DFT results

| compound | symmetry | system | functional | remark | result |
|---|---|---|---|---|---|
| the reaction Mo(cyclo[CCHCHCHCHCH])(C6H6)* → Mo(C6H6)* + cyclo[CCHCHCHCHCH]* on Mo/N-terminated β-Mo2N(001) | - | - | rev-vdW-DF2 | this method missed its lab check; a much lower path may exist | reaction barrier measured from the adsorbed reactant 1.77 eV |
| aluminum (Al) | - | substitutional Sn atom | RPBE | the same calculation in PBEsol missed its lab check | diagonal component of the isotropic elastic dipole tensor, P<sub>11</sub> = P<sub>22</sub> = P<sub>33</sub> (positive for lattice expansion) 5.9 eV |
| Ta | Im-3m | Al migration by the vacancy mechanism, on Ta's site, paired with a vacancy of Ta | DFT (r2SCAN) | this method missed its lab check on differences between solutes | activation energy of diffusion with equilibrium vacancies 3.72 eV; Q at fixed vacancy concentration 0.55 eV |
| hydroxylated α-Al<sub>2</sub>O<sub>3</sub>(0001) (15.3 bridging OH per nm²) with adsorbed BCl<sub>2</sub> | - | non-dissociative adsorption, θ = 0.73 nm⁻² | rev-vdW-DF2//r²SCAN+rVV10 | not checked against measurements | E<sub>ads</sub> (negative for stable adsorption) -1.64 eV |
| bare tungsten(110) | - | H2O adsorbed on a full inhibitor layer of butylphosphonic acid (bound by BuPO3H2 → PC4H10O3* + ½ H2; 5.4 per nm²), A = 1.48 nm², P = 10 Pa | transition-state theory on optB88-vdW//r²SCAN+rVV10 | r2SCAN+rVV10 missed its lab check on layers' densities and losses | log₁₀ of the equilibrium fractional surface coverage of the undissociated molecule at 250 °C, reactions excluded -11.9 |
| isolated slab with 8 metal-atom layers built from bulk P21/c ZrO<sub>2</sub> in the (-101) orientation | - | 5 H<sub>2</sub>O(ads) per side per cell, cell area 35 Å² | r²SCAN+rVV10 | the same calculation in HSE06 missed its lab check; some molecules are loosely bound and turn easily; sensitive to the arrangement of H; the k-mesh can miss a band edge | mean bulk-based ionization potential (IP) of the top and bottom surfaces 6.24 eV |
| Al(CH<sub>3</sub>CH(CH<sub>2</sub>)CH<sub>3</sub>)I2 adspecies on the Al-terminated (110) surface of Al<sub>3</sub>Ti | - | - | rev-vdW-DF2 | this method missed its lab check; an adsorbate has partly split; some starts fell apart, so it may be short-lived | adsorption energy (negative values indicate binding) -2.15 eV; energy of formation from Al(s), CH<sub>4</sub>(g), HI(g) and H<sub>2</sub>(g) -1.55 eV |
| the reaction Mo((CH3)3CN)2Cl2(g) + 1/2 O2(g) → Mo(s) + 2 CH3C(CH3)NH(g) + 1/2 C2H4(g) + CO(g) + 2 HCl(g) | - | - | CCSD(T) with measured sublimation enthalpies | - | reaction enthalpy at 298 K 0.84 eV |
| OH-terminated amorphous HfO<sub>2</sub> (6.7 OH nm⁻²) | - | reaction C4H4N* + H2O → pyrrole + OH* at a full inhibitor layer of pyrrole (bound by pyrrole + OH* → C4H4N* + H2O; 3.3 per nm²), A = 1.19 nm², P = 10 Pa | transition-state theory on r²SCAN+rVV10 | this method missed its lab check on layers' densities and losses; a higher saddle may lie on the way; one patch of a glass that a learned potential made | Arrhenius activation energy of the surface reaction starting from the adsorbed state at 250 °C 0.61 eV; base-10 logarithm of the Arrhenius A factor for reaction from the adsorbed precursor state in s⁻¹ at 250 °C 12.1; decadic logarithm of the rate coefficient in s⁻¹ for reaction out of the adsorbed state at 250 °C 6.1; log10 of the reverse rate constant in s⁻¹ at 250 °C 4.7; log10 of the reactive uptake coefficient at 250 °C -0.7 |
| Ga-substituted polar orthorhombic Hf<sub>0.5</sub>Zr<sub>0.5</sub>O<sub>2</sub> with Ga on 6.25% of cation sites and 1.56% of the O sites vacant to compensate it | - | (001) film, equibiaxial strain +1%, one SQS realization, cell contents Hf<sub>15</sub>Zr<sub>15</sub>Ga<sub>2</sub>O<sub>63</sub> | DFT-PBEsol | not checked against measurements | a lattice parameter 5.288 Å; cell parameter b 5.073 Å; c-axis lattice constant 5.024 Å |
| coherent epitaxial Mo film on V(110) | - | film thickness 1 ML | r²SCAN+rVV10 | the slab's magnetism may be an artefact | surface work function 4.85 eV; nearest-neighbor distance from the first layer to substrate V 2.62 Å; average Bader charge of the first-layer atoms -0.31 e; abs(m<sub>s</sub>) per atom in the topmost layer, Hirshfeld partitioning 0.00 μB; ε<sub>d</sub> − E<sub>F</sub> (top layer) -0.05 eV |
| atomic H adsorbed on bare Ru(0001) | - | coverage 0.99 per nm² | rev-vdW-DF2 | - | length of the shortest adsorbate-to-surface H-Ru bond 1.90 Å |
| chd adsorbed on Si-terminated C54-TiSi2(111) | - | chd: 1,3-cyclohexadiene | rev-vdW-DF2 | this method missed its lab check on binding energies | Gibbs adsorption energy within the harmonic approximation at 200 °C and 10 Pa 0.56 eV; Gibbs adsorption energy within the harmonic approximation at 300 °C and 10 Pa 0.84 eV; Gibbs adsorption energy within the harmonic approximation at 400 °C and 10 Pa 1.13 eV |
| step in which adsorbed IrF<sub>6</sub> and adsorbed Si react to give adsorbed IrF<sub>5</sub> and adsorbed SiF on Ir(111) | - | - | harmonic transition-state theory on RPBE//rev-vdW-DF2 | - | common logarithm of the rate constant of the forward reaction in s⁻¹ per site, at 200 °C and unit coverages 4.9; common logarithm of the rate constant of the forward reaction in s⁻¹ per site, at 300 °C and unit coverages 6.3; common logarithm of the rate constant of the forward reaction in s⁻¹ per site, at 400 °C and unit coverages 7.3; lg(k<sub>rev</sub>/s⁻¹) at 300 °C, site-normalised, unit coverages -14.5 |
| isolated Ni atom on pristine W<sub>2</sub>N(001) (tetragonal, prototype β-Mo<sub>2</sub>N) | - | - | rev-vdW-DF2 | the same calculation in r2SCAN+rVV10 missed its lab check on metal adatoms; the adatom is metastable, as it's lower once it enters or rearranges the surface; the program warned about an electronic state; the surface is metastable, as it has a lower form | E<sub>ads</sub> (vs. isolated atom, negative = bound) -4.703 eV |
| otherwise uncovered Si(001)-2×1 surface, one P atom buried just below the reacting site | - | reaction SiH2Cl* → SiHCl* + H* (decomposition of an adsorbed fragment; the group's H moves to a surface Si atom that is three or more bonds from its site, and its Si atom bonds to a surface Si atom that is two bonds from its site) at the two atoms of one dimer (Si-SiH2Cl and Si-Cl), A = 2.36 nm² per surface cell | rev-vdW-DF2//r²SCAN+rVV10 | not checked against measurements; a bare dimer is flat rather than buckled in some state; its electronic state is in doubt | reaction energy (ΔE<sub>rxn</sub>) -0.19 eV; best-site reaction energy to the product, among the sites sampled -1.04 eV |
| H-covered Ge(001)-2×1, with its top layer of Si | - | band of the antisymmetric stretch of H bonded to two Si (one mode per cell) at the reacting site after the step H* + H* → H2(g) (with both atoms from the first of two neighbouring top atoms that aren't dimerised (SiH-H and SiH-H); each site atom also has an outer H), in-plane cell area of 2.6 nm² | DFT-PBEsol | not checked against measurements; the product may have lower forms; rough, from few k-points | infrared intensity per cell, sum of the two in-plane polarizations 2800 km/mol |
| amorphous WO<sub>3</sub> with 4.1 OH/nm² (model of the native oxide on W) | - | reaction C4H9S* + H2 → BuSH + H* at a full inhibitor layer of butanethiol (bound by BuSH + OH* → C4H9S* + H2O; 4.1 per nm²), A = 1.46 nm² per cell | r²SCAN+rVV10 | one patch of a glass that a learned potential made | H–S separation at the saddle point for the bond that forms 1.68 Å; H–W separation at the saddle point for the bond that forms 1.84 Å; interatomic H–H distance at the TS for a bond that breaks 0.93 Å; S–W separation at the saddle point for the bond that breaks 2.70 Å; minimum possible magnitude of the transition state's imaginary frequency 237 cm⁻¹; ZPE correction to E<sub>TS</sub> (reference: separated reactants) 0.12 eV |
| an O vacancy with added NH near the interface of HfO2/SiO2 on Si0.75Ge0.25(001) strained to Si | - | 0.1 Å into the amorphous SiO2 from interface 1, the upper (001) face of Si0.75Ge0.25 against SiO2 | hybrid DFT (HSE06) | one site in one model; not checked against measurements | passivation reaction energy (negative if exothermic) exchanging atoms with N2 molecules and H2 molecules (Fermi level at mid-gap of Si0.75Ge0.25) -1.83 eV; passivation reaction energy (negative if exothermic) from NH3, releasing H2 (Fermi level at mid-gap of Si0.75Ge0.25) -0.72 eV |
| the gas-phase dissociative electron attachment e⁻ + NiBr → Ni⁻ + Br | - | - | CCSD(T)//ωB97X-D3(BJ) | not checked against measurements; includes a large, rough spin-orbit shift | 0 K thermochemical threshold energy 2.20 eV |
| a-InGaZnO<sub>4</sub> at a low density of 5.53 g/cm³ | - | In atom (bonded to 5 O at 2.10 to 2.17 Å), quenched, defect-free, sample ID 2 | r²SCAN with semicore states | such values missed their lab check, which had only other elements; a learned potential made the glass; the sign means little, as η is near 1 | ¹¹⁵In NQCC (C_Q) 241 MHz |
| Er-substituted polar orthorhombic Hf<sub>0.5</sub>Zr<sub>0.5</sub>O<sub>2</sub> with Er on 18.8% of cation sites and 4.69% of the O sites vacant to compensate it | - | relaxed lattice parameters and positions (zero stress), one Hf<sub>13</sub>Zr<sub>13</sub>Er<sub>6</sub>O<sub>61</sub> SQS, no configurational averaging | DFT (r2SCAN) | the polar phase is strongly distorted; a more distorted form of the stress-free polar phase is lower | ⟨ε^S⟩, static relative permittivity 25.6; ε<sub>a</sub> at fixed strain (static, long axis) 21.3; static dielectric tensor component ε<sub>22</sub> at constant strain 24.6; polar-axis (c) static dielectric constant, strain-clamped 30.9 |
| hafnium tritelluride (HfTe<sub>3</sub>) | P2<sub>1</sub>/m, No. 11 | DFT-r2SCAN optimised structure, b<sub>0</sub> < a<sub>0</sub> < c<sub>0</sub> | HSE06 + Boltzmann transport with a constant mean free path | the same calculation in r2SCAN missed its lab check; without dispersion, so weakly bound layers or chains may lie too far apart; so anisotropic that a polycrystal's value can lie far from the mean; numerically unsure, as it hardly conducts in one direction | Hall carrier concentration n<sub>H</sub> at 295 K (from the magnitude of the mean R<sub>H</sub>) 0.214 ×10²² cm⁻³ |
| amorphous In2O3 | - | In atom (bonded to 6 O; 2.87 Å from the defect) at interstitial H (charge -1; as a hydroxyl; nearest metals In at 2.6 Å, In at 2.7 Å, In at 2.8 Å, In at 2.9 Å and In at 2.9 Å) | DFT (r2SCAN) | not checked against measurements; a learned potential made the glass; it may ionize in a larger cell; metals trap two of the electrons, and in HSE06 such forms are almost never as stable as charge +1; includes a lasting rearrangement of the glass; without the cell's charged background, about 0.2 eV higher per unit of positive charge; with the core hole its sign may differ | In 1s BE shift (initial state only) vs. mean In BE of the defect-free film 0.34 eV; initial-state In 1s core-level binding energy shift relative to the same atom in the defect-free structure 0.02 eV |